First-principles data

Q: What does transition-state theory on optB88-vdW//r2SCAN+rVV10 (no better than guessing on published processes) give for the initial uptake of (cyclopentadienyl)tris(dimethylamido)hafnium after the inhibitor trimethoxy(phenyl)silane (100 Pa; a layer with a one-molecule gap in each cell wherever it stays) on clean Cu(111) vs. amorphous SiO2 with 4.1 OH/nm² (precursor at 10 Pa) (remark: r2SCAN+rVV10 missed its lab check on sticking probabilities; first steps on ideal surfaces, not a film's selectivity; one patch of a glass that a learned potential made; the slab has a lower form; this approach missed its lab check on selectivity; uptake on Cu(111) may be too high)?
A: The log10 uptake rate on Cu(111) minus log10 uptake rate on SiO2 at 150 °C is -0.1, the log10 uptake rate on Cu(111) minus log10 uptake rate on SiO2 at 250 °C is -0.8 and the log10 uptake rate on Cu(111) minus log10 uptake rate on SiO2 at 350 °C is -1.6.